{"formula": "bare InN(0001)-2×2 surface with In adatoms", "case": "reaction Ga(C2H5)3(g) → Ga(C2H5)2* + C2H5* (dissociative adsorption; Ga(C2H5)2 goes to the In adatom and C2H5 to the In rest atom) at an adatom and the nearest rest atom (bare In and bare In), periodic surface cell, 1.30 nm²", "xc": "r2SCAN+rVV10", "d(Ga–In) at the TS (bond formed) [Å]": 2.81, "d(C–In) at the TS (bond formed) [Å]": 2.39, "TS bond length of the Ga–C bond that is cleaved [Å]": 2.26, "lower bound on the TS imaginary frequency [cm-1]": 389}